Simulation summary

Compound	System	Theory	Remark	Shortest C–N interatomic distance involving the solute [Å]	Atoms-in-molecules (AIM) charge of the C solute atom [e]	Carbon solute atomic volume from Voronoi analysis [Å3]
C segregant at the coincidence interface between Rh(111) and β-Si₃N₄(0001)	most favorable segregation site, 1 solute per 1.56 nm², supercell with 25:3 surface cells, rotation angle 30°, in-plane strains in Si₃N₄ of 2% and 2%	DFT-r2SCAN	an idealized interface, with no sites tried inside the Si3N4	1.34	0.27	9.3
carbon at the coincidence-lattice interface between the (111) face of Rh and the (001) face of TiN	most favorable segregation site, 1 solute per 1.00 nm², supercell with 16:11 surface cells, rotation angle 4.3°, in-plane strains in TiN of 2.4% and -0.8%	DFT-r2SCAN	an idealized interface, with no sites tried inside the TiN	1.35	0.02	8.2